Computed values

Crystal & Symmetry & Method & Remark & ΔH_mix relative to KAuSe2 (P4/mbm) and KAuS2 (P4/mbm) [meV/atom] \\
\hline
AuKSeS & I4/m & SCAN & doubtful: it includes the strain energy of another functional's geometry & 4.492 \\